First-principles data

[r²SCAN+D3(BJ)] AsSbSe₂Te (P2/m) (remark: doubtful: the gap is so narrow that the bands may be inverted): electron effective mass = 0.10 electron masses
[DFT (LDA)] Cu₂AlGaO₄ (Imm2): electron effective mass = 0.56 electron masses
[DFT (r2SCAN)] Ge₄SSe₂Te (Pm): electron effective mass = 0.24 electron masses
[DFT (PBEsol)] HfZrN2Br2, sheet, +3% uniaxial strain in its plane, at right angles to a shortest lattice vector: electron effective mass = 0.63 electron masses
[DFT (PBE)] CsTlPb₂F₆ (R3): electron effective mass = 0.85 electron masses
[DFT (LDA)] FeAsCl (Pmn21) (remark: doubtful): electron effective mass = 0.79 electron masses
[GLLB-SC] trihafnium tetranitride (Fd3̄m): electron effective mass = 0.37 electron masses
[DFT (r2SCAN)] 33R-carborundum (R3m), -1.6% [0001] uniaxial strain: electron effective mass = 0.47 electron masses; vs lab value: unstrained SiC (alpha, wurtzite, P63mc): electron mass 0.6 m_e (300 K)
[rev-vdW-DF2] PbZrCO (P3m1): electron effective mass = 0.64 electron masses
[GLLB-SC] Zn₂STe (P4̄m2), (110) biaxial strain, ε∥ = -2.25%, ε⊥ = 0: electron effective mass = 0.16 electron masses
[DFT (PBEsol)] Pb₂HfSnO₆ (P4/mmm): electron effective mass = 0.28 electron masses
[DFT (PBE)] BiTaC2 (P63mc), on the lattice of BiVC2: electron effective mass = 0.47 electron masses
[mBJ+SOC] YSeH (P-6m2): electron effective mass = 0.30 electron masses
[DFT (LDA)] TiSi3C4 (P3m1): electron effective mass = 0.42 electron masses
[revPBE] BiAlO₃ (R3m): electron effective mass = 0.31 electron masses
[DFT (LDA)] PbGe₄STe₄ (R3m): electron effective mass = 0.24 electron masses